compound & case & functional & remark & result \\
\hline
α-cristobalite SiO2(101) with 4.9 single silanols per nm² & etch step (*O)3SiF + HCl(g) + NH3(g) → (*O)2SiClF + *OH + NH3(g) (HCl breaking the Si-O back bond, with NH3 as the proton's relay), 1.63 nm² cell & r2SCAN+rVV10 & this method missed its lab check on barriers; a higher saddle may lie on the way; the product is barely a minimum; the saddle covers only a later part of the step; the saddle covers only part of the step & transition-state energy relative to the adsorbed products 0.02 eV \\
interstitial O close to the interface of Al2O3 on the As-terminated (001) surface of In0.5Ga0.5As & 0.4 Å into the In0.5Ga0.5As from interface 1, the upper As-terminated (001) face of In0.5Ga0.5As against Al2O3, bonded to 3 Al at charge 0, bonded to 3 Al at charge -2 & HISS & one site in one model; the glass itself may hold the carrier; the defect moves or rebonds away from this site; its depth differs with its charge; the same calculation in HSE06 missed its lab check & Fermi level position above the In0.5Ga0.5As VBM where the stable charge state changes between -1 and -2 0.76 eV \\
the reaction Ru(CH3)Cp(CO)2* → Ru(CH2)Cp(CO)2* + H* on Ru(0001) precovered with 6.3 CH3 per nm² & 1.59 nm² cell & RPBE//rev-vdW-DF2 & the layer rearranges into a higher form than its reference, and a lower one may exist; the barrier may be too high, as the path starts above the reactants' lowest state; the search may have missed a lower arrangement of the layer; the reactant is unbound in this method, so this means little & forward barrier E_a,fwd, referenced to the adsorbed reactant 0.54 eV \\
atomic O adsorbed on Mo(321) precovered with 18.9 O per nm² & 1.11 nm² cell & RPBE//rev-vdW-DF2 & the same calculation in rev-vdW-DF2 missed its lab check on clean surfaces; the surface itself rearranges; the layer rearranges into a higher form than its reference, and a lower one may exist; an adsorbed state may be short-lived; the layer has a lower arrangement that the search missed; may include a further rebuilding of the surface & formation energy (reference species: H2O(g), H2(g)) 1.22 eV; adsorption energy difference from the bare surface (positive if weaker) 2.65 eV \\
indium zinc oxide (amorphous, 2 In per 1 Zn) & Zn atom (neighbours O at 1.92, 1.93, 1.93 and 2.25 Å; nearest metal In at 3.23 Å; 2.86 Å from the defect) at interstitial H (charge +1; as a hydroxyl; nearest metals In at 2.5 Å, In at 2.6 Å, Zn at 2.7 Å, In at 2.8 Å and Zn at 2.9 Å) & LAK on r2SCAN geometries & such values missed their lab check; a learned potential made the glass & ⁶⁷Zn C_Q 36.5 MHz; EFG tensor asymmetry 0.32 \\
Pca2₁ ZrO2:C (3.12% anion-site substitution, 3.12% of O sites vacant for charge compensation) & polar–spacer layer exchange pathway, uniform ferroelectric switching in a Zr32C2O60 supercell at zero stress & PBEsol & not checked against measurements & polarization switching barrier 46.3 meV per formula unit; E_reversed − E_initial (dopants fixed in place) 44.6 meV per formula unit; P_s along c (ΔP/2) 46.2 μC/cm2 \\
atomic Ti adsorbed on Al-terminated γ-TiAl(110) precovered with 17.5 Al per nm² & 1.37 nm² cell & r2SCAN+rVV10//rev-vdW-DF2 & the same calculation in rev-vdW-DF2 missed its lab check on clean surfaces; the energy of spin polarization is rev-vdW-DF2's; the slab's lower magnetic state isn't used & adsorption energy difference from the bare surface (positive if weaker) 0.21 eV \\
SiH3Cl adsorbed on Si-terminated PtSi(011) (axes b < a < c) precovered with 3.8 CH2CHCH2 per nm² & in-plane cell area 1.58 nm² & rev-vdW-DF2 & - & total net Bader charge summed over the adsorbate atoms -0.01 e; ΔΦ (after minus before adsorption) -0.18 eV; highest adsorbate normal-mode frequency (harmonic approximation) 2194 cm⁻¹ \\